Calculated properties

| compound | symmetry | method | calculated band gap [eV] |
|---|---|---|---|
| BaSO4 | Pnma, No. 62 | LAK | 6.92 |